Relaxed structures from a DFT study of CuI (F-43m); in tension along [100]

They can include metastable forms, forms that only their symmetry keeps from distorting, and reference structures, such as a clean host or a free molecule. Many lattices were held, and may come from another functional.

The crystal (CuI), relaxed in r2SCAN with its tensile strain held at 1% and its other strains free:
{"group": "I-4m2", "cell": {"a": 4.235, "c": 6.074}, "sites": [["Cu", "2a", 0, 0, 0], ["I", "2d", 0, 0.5, 0.75]]}

The crystal (CuI), relaxed in r2SCAN with its tensile strain held at 2.5% and its other strains free:
{"group": "I-4m2", "cell": {"a": 4.211, "c": 6.164}, "sites": [["Cu", "2a", 0, 0, 0], ["I", "2d", 0, 0.5, 0.75]]}

The crystal (CuI), relaxed in r2SCAN with its tensile strain held at 5% and its other strains free:
{"group": "I-4m2", "cell": {"a": 4.171, "c": 6.314}, "sites": [["Cu", "2a", 0, 0, 0], ["I", "2d", 0, 0.5, 0.75]]}

The crystal (CuI), relaxed in r2SCAN with its tensile strain held at 7.5% and its other strains free:
{"group": "I-4m2", "cell": {"a": 4.133, "c": 6.465}, "sites": [["Cu", "2a", 0, 0, 0], ["I", "2d", 0, 0.5, 0.75]]}

The crystal (CuI), relaxed in r2SCAN with its tensile strain held at 10% and its other strains free:
{"group": "I-4m2", "cell": {"a": 4.098, "c": 6.615}, "sites": [["Cu", "2a", 0, 0, 0], ["I", "2d", 0, 0.5, 0.75]]}

The crystal (CuI), relaxed in r2SCAN with its tensile strain held at 12.5% and its other strains free:
{"group": "I-4m2", "cell": {"a": 4.064, "c": 6.765}, "sites": [["Cu", "2a", 0, 0, 0], ["I", "2d", 0, 0.5, 0.75]]}

The crystal (CuI), relaxed in r2SCAN with its tensile strain held at 15% and its other strains free:
{"group": "I-4m2", "cell": {"a": 4.033, "c": 6.916}, "sites": [["Cu", "2a", 0, 0, 0], ["I", "2d", 0, 0.5, 0.75]]}

The crystal (CuI), relaxed in r2SCAN with its tensile strain held at 17.5% and its other strains free:
{"group": "I-4m2", "cell": {"a": 4.006, "c": 7.066}, "sites": [["Cu", "2a", 0, 0, 0], ["I", "2d", 0, 0.5, 0.75]]}

The crystal (CuI), relaxed in r2SCAN with its tensile strain held at 20% and its other strains free:
{"group": "I-4m2", "cell": {"a": 3.978, "c": 7.216}, "sites": [["Cu", "2a", 0, 0, 0], ["I", "2d", 0, 0.5, 0.75]]}

The crystal (CuI), relaxed in r2SCAN with its tensile strain held at 22.5% and its other strains free:
{"group": "I-4m2", "cell": {"a": 3.955, "c": 7.367}, "sites": [["Cu", "2a", 0, 0, 0], ["I", "2d", 0, 0.5, 0.75]]}

The crystal (CuI), relaxed in r2SCAN with its tensile strain held at 25% and its other strains free:
{"group": "I-4m2", "cell": {"a": 3.933, "c": 7.517}, "sites": [["Cu", "2a", 0, 0, 0], ["I", "2d", 0, 0.5, 0.75]]}

The crystal (CuI), relaxed in r2SCAN with its tensile strain held at 27.5% and its other strains free:
{"group": "I-4m2", "cell": {"a": 3.914, "c": 7.667}, "sites": [["Cu", "2a", 0, 0, 0], ["I", "2d", 0, 0.5, 0.75]]}

The crystal (CuI), relaxed in r2SCAN with its tensile strain held at 30% and its other strains free:
{"group": "I-4m2", "cell": {"a": 3.897, "c": 7.818}, "sites": [["Cu", "2a", 0, 0, 0], ["I", "2d", 0, 0.5, 0.75]]}

The crystal (CuI), relaxed in r2SCAN with its tensile strain held at 32.5% and its other strains free:
{"group": "I-4m2", "cell": {"a": 3.882, "c": 7.968}, "sites": [["Cu", "2a", 0, 0, 0], ["I", "2d", 0, 0.5, 0.75]]}

The crystal (CuI), relaxed in r2SCAN with its tensile strain held at 35% and its other strains free:
{"group": "I-4m2", "cell": {"a": 3.869, "c": 8.118}, "sites": [["Cu", "2a", 0, 0, 0], ["I", "2d", 0, 0.5, 0.75]]}

The crystal (CuI), relaxed in r2SCAN with its tensile strain held at 37.5% and its other strains free:
{"group": "I-4m2", "cell": {"a": 3.858, "c": 8.269}, "sites": [["Cu", "2a", 0, 0, 0], ["I", "2d", 0, 0.5, 0.75]]}

The crystal (CuI), relaxed in r2SCAN with its tensile strain held at 40% and its other strains free:
{"group": "I-4m2", "cell": {"a": 3.847, "c": 8.419}, "sites": [["Cu", "2a", 0, 0, 0], ["I", "2d", 0, 0.5, 0.75]]}

The crystal (CuI), relaxed in r2SCAN with its tensile strain held at 42.5% and its other strains free:
{"group": "I-4m2", "cell": {"a": 3.839, "c": 8.569}, "sites": [["Cu", "2a", 0, 0, 0], ["I", "2d", 0, 0.5, 0.75]]}

The crystal (CuI), relaxed in r2SCAN with its tensile strain held at 45% and its other strains free:
{"group": "I-4m2", "cell": {"a": 3.834, "c": 8.72}, "sites": [["Cu", "2a", 0, 0, 0], ["I", "2d", 0, 0.5, 0.75]]}

The crystal (CuI), relaxed in r2SCAN with its tensile strain held at 47.5% and its other strains free:
{"group": "I-4m2", "cell": {"a": 3.827, "c": 8.87}, "sites": [["Cu", "2a", 0, 0, 0], ["I", "2d", 0, 0.5, 0.75]]}

The crystal (CuI), relaxed in r2SCAN with its tensile strain held at 50% and its other strains free:
{"group": "I-4m2", "cell": {"a": 3.824, "c": 9.02}, "sites": [["Cu", "2a", 0, 0, 0], ["I", "2d", 0, 0.5, 0.75]]}

The crystal (CuI), relaxed in r2SCAN with its tensile strain held at 52.5% and its other strains free:
{"group": "I-4m2", "cell": {"a": 3.821, "c": 9.171}, "sites": [["Cu", "2a", 0, 0, 0], ["I", "2d", 0, 0.5, 0.75]]}

The crystal (CuI), relaxed in r2SCAN with its tensile strain held at 55% and its other strains free:
{"group": "I-4m2", "cell": {"a": 3.817, "c": 9.321}, "sites": [["Cu", "2a", 0, 0, 0], ["I", "2d", 0, 0.5, 0.75]]}

The crystal (CuI), relaxed in r2SCAN with its tensile strain held at 57.5% and its other strains free:
{"group": "I-4m2", "cell": {"a": 3.816, "c": 9.471}, "sites": [["Cu", "2a", 0, 0, 0], ["I", "2d", 0, 0.5, 0.75]]}

The crystal (CuI), relaxed in r2SCAN with its tensile strain held at 60% and its other strains free:
{"group": "I-4m2", "cell": {"a": 3.815, "c": 9.622}, "sites": [["Cu", "2a", 0, 0, 0], ["I", "2d", 0, 0.5, 0.75]]}

The crystal (CuI), relaxed in r2SCAN with its tensile strain held at 62.5% and its other strains free:
{"group": "I-4m2", "cell": {"a": 3.814, "c": 9.772}, "sites": [["Cu", "2a", 0, 0, 0], ["I", "2d", 0, 0.5, 0.75]]}

The crystal (CuI), relaxed in r2SCAN with its tensile strain held at 65% and its other strains free:
{"group": "I-4m2", "cell": {"a": 3.815, "c": 9.922}, "sites": [["Cu", "2a", 0, 0, 0], ["I", "2d", 0, 0.5, 0.75]]}

The crystal (CuI), relaxed in r2SCAN with its tensile strain held at 67.5% and its other strains free:
{"group": "I-4m2", "cell": {"a": 3.809, "c": 10.073}, "sites": [["Cu", "2a", 0, 0, 0], ["I", "2d", 0, 0.5, 0.75]]}

The crystal (CuI), relaxed in r2SCAN with its tensile strain held at 70% and its other strains free:
{"group": "I-4m2", "cell": {"a": 3.801, "c": 10.223}, "sites": [["Cu", "2a", 0, 0, 0], ["I", "2d", 0, 0.5, 0.75]]}

The crystal (CuI), relaxed in PBEsol with its tensile strain held at 1% and its other strains free:
{"group": "I-4m2", "cell": {"a": 4.182, "c": 5.998}, "sites": [["Cu", "2a", 0, 0, 0], ["I", "2d", 0, 0.5, 0.75]]}

The crystal (CuI), relaxed in PBEsol with its tensile strain held at 2.5% and its other strains free:
{"group": "I-4m2", "cell": {"a": 4.158, "c": 6.087}, "sites": [["Cu", "2a", 0, 0, 0], ["I", "2d", 0, 0.5, 0.75]]}

The crystal (CuI), relaxed in PBEsol with its tensile strain held at 5% and its other strains free:
{"group": "I-4m2", "cell": {"a": 4.117, "c": 6.236}, "sites": [["Cu", "2a", 0, 0, 0], ["I", "2d", 0, 0.5, 0.75]]}

The crystal (CuI), relaxed in PBEsol with its tensile strain held at 7.5% and its other strains free:
{"group": "I-4m2", "cell": {"a": 4.077, "c": 6.384}, "sites": [["Cu", "2a", 0, 0, 0], ["I", "2d", 0, 0.5, 0.75]]}

The crystal (CuI), relaxed in PBEsol with its tensile strain held at 10% and its other strains free:
{"group": "I-4m2", "cell": {"a": 4.041, "c": 6.533}, "sites": [["Cu", "2a", 0, 0, 0], ["I", "2d", 0, 0.5, 0.75]]}

The crystal (CuI), relaxed in PBEsol with its tensile strain held at 12.5% and its other strains free:
{"group": "I-4m2", "cell": {"a": 4.005, "c": 6.681}, "sites": [["Cu", "2a", 0, 0, 0], ["I", "2d", 0, 0.5, 0.75]]}

The crystal (CuI), relaxed in PBEsol with its tensile strain held at 15% and its other strains free:
{"group": "I-4m2", "cell": {"a": 3.974, "c": 6.83}, "sites": [["Cu", "2a", 0, 0, 0], ["I", "2d", 0, 0.5, 0.75]]}

The crystal (CuI), relaxed in PBEsol with its tensile strain held at 17.5% and its other strains free:
{"group": "I-4m2", "cell": {"a": 3.942, "c": 6.978}, "sites": [["Cu", "2a", 0, 0, 0], ["I", "2d", 0, 0.5, 0.75]]}

The crystal (CuI), relaxed in PBEsol with its tensile strain held at 20% and its other strains free:
{"group": "I-4m2", "cell": {"a": 3.913, "c": 7.127}, "sites": [["Cu", "2a", 0, 0, 0], ["I", "2d", 0, 0.5, 0.75]]}

The crystal (CuI), relaxed in PBEsol with its tensile strain held at 22.5% and its other strains free:
{"group": "I-4m2", "cell": {"a": 3.888, "c": 7.275}, "sites": [["Cu", "2a", 0, 0, 0], ["I", "2d", 0, 0.5, 0.75]]}

The crystal (CuI), relaxed in PBEsol with its tensile strain held at 25% and its other strains free:
{"group": "I-4m2", "cell": {"a": 3.863, "c": 7.424}, "sites": [["Cu", "2a", 0, 0, 0], ["I", "2d", 0, 0.5, 0.75]]}

The crystal (CuI), relaxed in PBEsol with its tensile strain held at 27.5% and its other strains free:
{"group": "I-4m2", "cell": {"a": 3.841, "c": 7.572}, "sites": [["Cu", "2a", 0, 0, 0], ["I", "2d", 0, 0.5, 0.75]]}

The crystal (CuI), relaxed in PBEsol with its tensile strain held at 30% and its other strains free:
{"group": "I-4m2", "cell": {"a": 3.823, "c": 7.721}, "sites": [["Cu", "2a", 0, 0, 0], ["I", "2d", 0, 0.5, 0.75]]}

The crystal (CuI), relaxed in PBEsol with its tensile strain held at 32.5% and its other strains free:
{"group": "I-4m2", "cell": {"a": 3.803, "c": 7.869}, "sites": [["Cu", "2a", 0, 0, 0], ["I", "2d", 0, 0.5, 0.75]]}

The crystal (CuI), relaxed in PBEsol with its tensile strain held at 35% and its other strains free:
{"group": "I-4m2", "cell": {"a": 3.787, "c": 8.018}, "sites": [["Cu", "2a", 0, 0, 0], ["I", "2d", 0, 0.5, 0.75]]}

The crystal (CuI), relaxed in PBEsol with its tensile strain held at 37.5% and its other strains free:
{"group": "I-4m2", "cell": {"a": 3.775, "c": 8.166}, "sites": [["Cu", "2a", 0, 0, 0], ["I", "2d", 0, 0.5, 0.75]]}

The crystal (CuI), relaxed in PBEsol with its tensile strain held at 40% and its other strains free:
{"group": "I-4m2", "cell": {"a": 3.762, "c": 8.315}, "sites": [["Cu", "2a", 0, 0, 0], ["I", "2d", 0, 0.5, 0.75]]}

The crystal (CuI), relaxed in PBEsol with its tensile strain held at 42.5% and its other strains free:
{"group": "I-4m2", "cell": {"a": 3.75, "c": 8.463}, "sites": [["Cu", "2a", 0, 0, 0], ["I", "2d", 0, 0.5, 0.75]]}

The crystal (CuI), relaxed in PBEsol with its tensile strain held at 45% and its other strains free:
{"group": "I-4m2", "cell": {"a": 3.74, "c": 8.612}, "sites": [["Cu", "2a", 0, 0, 0], ["I", "2d", 0, 0.5, 0.75]]}

The crystal (CuI), relaxed in PBEsol with its tensile strain held at 47.5% and its other strains free:
{"group": "I-4m2", "cell": {"a": 3.732, "c": 8.76}, "sites": [["Cu", "2a", 0, 0, 0], ["I", "2d", 0, 0.5, 0.75]]}

The crystal (CuI), relaxed in PBEsol with its tensile strain held at 50% and its other strains free:
{"group": "I-4m2", "cell": {"a": 3.724, "c": 8.909}, "sites": [["Cu", "2a", 0, 0, 0], ["I", "2d", 0, 0.5, 0.75]]}

The crystal (CuI), relaxed in PBEsol with its tensile strain held at 52.5% and its other strains free:
{"group": "I-4m2", "cell": {"a": 3.716, "c": 9.057}, "sites": [["Cu", "2a", 0, 0, 0], ["I", "2d", 0, 0.5, 0.75]]}

The crystal (CuI), relaxed in PBEsol with its tensile strain held at 55% and its other strains free:
{"group": "I-4m2", "cell": {"a": 3.707, "c": 9.205}, "sites": [["Cu", "2a", 0, 0, 0], ["I", "2d", 0, 0.5, 0.75]]}

The crystal (CuI), relaxed in PBEsol with its tensile strain held at 57.5% and its other strains free:
{"group": "I-4m2", "cell": {"a": 3.698, "c": 9.354}, "sites": [["Cu", "2a", 0, 0, 0], ["I", "2d", 0, 0.5, 0.75]]}

The crystal (CuI), relaxed in PBEsol with its tensile strain held at 62.5% and its other strains free:
{"group": "I-4m2", "cell": {"a": 3.67, "c": 9.651}, "sites": [["Cu", "2a", 0, 0, 0], ["I", "2d", 0, 0.5, 0.75]]}

The crystal (CuI), relaxed in PBEsol with its tensile strain held at 65% and its other strains free:
{"group": "I-4m2", "cell": {"a": 3.643, "c": 9.799}, "sites": [["Cu", "2a", 0, 0, 0], ["I", "2d", 0, 0.5, 0.75]]}

The crystal (CuI), relaxed in PBEsol with its tensile strain held at 67.5% and its other strains free:
{"group": "I-4m2", "cell": {"a": 3.603, "c": 9.948}, "sites": [["Cu", "2a", 0, 0, 0], ["I", "2d", 0, 0.5, 0.75]]}

The crystal (CuI), relaxed in PBEsol with its tensile strain held at 60% and its other strains free:
{"group": "I-4m2", "cell": {"a": 3.684, "c": 9.502}, "sites": [["Cu", "2a", 0, 0, 0], ["I", "2d", 0, 0.5, 0.75]]}

The crystal (CuI), relaxed in RPBE with its tensile strain held at 1% and its other strains free:
{"group": "I-4m2", "cell": {"a": 4.36, "c": 6.251}, "sites": [["Cu", "2a", 0, 0, 0], ["I", "2d", 0, 0.5, 0.75]]}

The crystal (CuI), relaxed in RPBE with its tensile strain held at 2.5% and its other strains free:
{"group": "I-4m2", "cell": {"a": 4.336, "c": 6.344}, "sites": [["Cu", "2a", 0, 0, 0], ["I", "2d", 0, 0.5, 0.75]]}

The crystal (CuI), relaxed in RPBE with its tensile strain held at 5% and its other strains free:
{"group": "I-4m2", "cell": {"a": 4.297, "c": 6.499}, "sites": [["Cu", "2a", 0, 0, 0], ["I", "2d", 0, 0.5, 0.75]]}

The crystal (CuI), relaxed in RPBE with its tensile strain held at 7.5% and its other strains free:
{"group": "I-4m2", "cell": {"a": 4.262, "c": 6.654}, "sites": [["Cu", "2a", 0, 0, 0], ["I", "2d", 0, 0.5, 0.75]]}

The crystal (CuI), relaxed in RPBE with its tensile strain held at 10% and its other strains free:
{"group": "I-4m2", "cell": {"a": 4.228, "c": 6.809}, "sites": [["Cu", "2a", 0, 0, 0], ["I", "2d", 0, 0.5, 0.75]]}

The crystal (CuI), relaxed in RPBE with its tensile strain held at 12.5% and its other strains free:
{"group": "I-4m2", "cell": {"a": 4.195, "c": 6.963}, "sites": [["Cu", "2a", 0, 0, 0], ["I", "2d", 0, 0.5, 0.75]]}

The crystal (CuI), relaxed in RPBE with its tensile strain held at 15% and its other strains free:
{"group": "I-4m2", "cell": {"a": 4.167, "c": 7.118}, "sites": [["Cu", "2a", 0, 0, 0], ["I", "2d", 0, 0.5, 0.75]]}

The crystal (CuI), relaxed in RPBE with its tensile strain held at 17.5% and its other strains free:
{"group": "I-4m2", "cell": {"a": 4.138, "c": 7.273}, "sites": [["Cu", "2a", 0, 0, 0], ["I", "2d", 0, 0.5, 0.75]]}

The crystal (CuI), relaxed in RPBE with its tensile strain held at 20% and its other strains free:
{"group": "I-4m2", "cell": {"a": 4.114, "c": 7.428}, "sites": [["Cu", "2a", 0, 0, 0], ["I", "2d", 0, 0.5, 0.75]]}

The crystal (CuI), relaxed in RPBE with its tensile strain held at 22.5% and its other strains free:
{"group": "I-4m2", "cell": {"a": 4.092, "c": 7.582}, "sites": [["Cu", "2a", 0, 0, 0], ["I", "2d", 0, 0.5, 0.75]]}

The crystal (CuI), relaxed in RPBE with its tensile strain held at 25% and its other strains free:
{"group": "I-4m2", "cell": {"a": 4.071, "c": 7.737}, "sites": [["Cu", "2a", 0, 0, 0], ["I", "2d", 0, 0.5, 0.75]]}

The crystal (CuI), relaxed in RPBE with its tensile strain held at 27.5% and its other strains free:
{"group": "I-4m2", "cell": {"a": 4.054, "c": 7.892}, "sites": [["Cu", "2a", 0, 0, 0], ["I", "2d", 0, 0.5, 0.75]]}

The crystal (CuI), relaxed in RPBE with its tensile strain held at 30% and its other strains free:
{"group": "I-4m2", "cell": {"a": 4.038, "c": 8.046}, "sites": [["Cu", "2a", 0, 0, 0], ["I", "2d", 0, 0.5, 0.75]]}

The crystal (CuI), relaxed in RPBE with its tensile strain held at 32.5% and its other strains free:
{"group": "I-4m2", "cell": {"a": 4.025, "c": 8.201}, "sites": [["Cu", "2a", 0, 0, 0], ["I", "2d", 0, 0.5, 0.75]]}

The crystal (CuI), relaxed in RPBE with its tensile strain held at 35% and its other strains free:
{"group": "I-4m2", "cell": {"a": 4.014, "c": 8.356}, "sites": [["Cu", "2a", 0, 0, 0], ["I", "2d", 0, 0.5, 0.75]]}

The crystal (CuI), relaxed in RPBE with its tensile strain held at 37.5% and its other strains free:
{"group": "I-4m2", "cell": {"a": 4.004, "c": 8.511}, "sites": [["Cu", "2a", 0, 0, 0], ["I", "2d", 0, 0.5, 0.75]]}

The crystal (CuI), relaxed in RPBE with its tensile strain held at 40% and its other strains free:
{"group": "I-4m2", "cell": {"a": 3.997, "c": 8.665}, "sites": [["Cu", "2a", 0, 0, 0], ["I", "2d", 0, 0.5, 0.75]]}

The crystal (CuI), relaxed in RPBE with its tensile strain held at 42.5% and its other strains free:
{"group": "I-4m2", "cell": {"a": 3.992, "c": 8.82}, "sites": [["Cu", "2a", 0, 0, 0], ["I", "2d", 0, 0.5, 0.75]]}

The crystal (CuI), relaxed in RPBE with its tensile strain held at 45% and its other strains free:
{"group": "I-4m2", "cell": {"a": 3.988, "c": 8.975}, "sites": [["Cu", "2a", 0, 0, 0], ["I", "2d", 0, 0.5, 0.75]]}

The crystal (CuI), relaxed in RPBE with its tensile strain held at 47.5% and its other strains free:
{"group": "I-4m2", "cell": {"a": 3.984, "c": 9.13}, "sites": [["Cu", "2a", 0, 0, 0], ["I", "2d", 0, 0.5, 0.75]]}

The crystal (CuI), relaxed in RPBE with its tensile strain held at 50% and its other strains free:
{"group": "I-4m2", "cell": {"a": 3.983, "c": 9.284}, "sites": [["Cu", "2a", 0, 0, 0], ["I", "2d", 0, 0.5, 0.75]]}

The crystal (CuI), relaxed in RPBE with its tensile strain held at 52.5% and its other strains free:
{"group": "I-4m2", "cell": {"a": 3.982, "c": 9.439}, "sites": [["Cu", "2a", 0, 0, 0], ["I", "2d", 0, 0.5, 0.75]]}

The crystal (CuI), relaxed in RPBE with its tensile strain held at 55% and its other strains free:
{"group": "I-4m2", "cell": {"a": 3.981, "c": 9.594}, "sites": [["Cu", "2a", 0, 0, 0], ["I", "2d", 0, 0.5, 0.75]]}

The crystal (CuI), relaxed in RPBE with its tensile strain held at 57.5% and its other strains free:
{"group": "I-4m2", "cell": {"a": 3.983, "c": 9.749}, "sites": [["Cu", "2a", 0, 0, 0], ["I", "2d", 0, 0.5, 0.75]]}

The crystal (CuI), relaxed in RPBE with its tensile strain held at 62.5% and its other strains free:
{"group": "I-4m2", "cell": {"a": 3.989, "c": 10.058}, "sites": [["Cu", "2a", 0, 0, 0], ["I", "2d", 0, 0.5, 0.75]]}

The crystal (CuI), relaxed in RPBE with its tensile strain held at 65% and its other strains free:
{"group": "I-4m2", "cell": {"a": 3.993, "c": 10.213}, "sites": [["Cu", "2a", 0, 0, 0], ["I", "2d", 0, 0.5, 0.75]]}

The crystal (CuI), relaxed in RPBE with its tensile strain held at 67.5% and its other strains free:
{"group": "I-4m2", "cell": {"a": 3.996, "c": 10.368}, "sites": [["Cu", "2a", 0, 0, 0], ["I", "2d", 0, 0.5, 0.75]]}

The crystal (CuI), relaxed in RPBE with its tensile strain held at 70% and its other strains free:
{"group": "I-4m2", "cell": {"a": 3.996, "c": 10.522}, "sites": [["Cu", "2a", 0, 0, 0], ["I", "2d", 0, 0.5, 0.75]]}

The crystal (CuI), relaxed in RPBE with its tensile strain held at 60% and its other strains free:
{"group": "I-4m2", "cell": {"a": 3.988, "c": 9.903}, "sites": [["Cu", "2a", 0, 0, 0], ["I", "2d", 0, 0.5, 0.75]]}
